Computed values

| crystal | case | functional | remark | trap level Et − Ev (0/-) [eV] | trap depth Ec − Et (0/-) [eV] |
|---|---|---|---|---|---|
| 4H-SiC | substitutional B impurity at the C site complexed with a C vacancy, on two quasi-cubic C lattice sites, total spin moment 1 μB in the 0 charge state and 0 μB in the -1 charge state | HISS | this method missed its lab check | 2.34 | 1.34 |